Formula; Symmetry; Theory; Average distance between Co and its 6 nearest neighbours [Å]; Average distance between Ni and its 6 nearest neighbours [Å]
Ti₄CoNi₇ intermetallic; P2/m; DFT (r2SCAN); 2.351; 2.346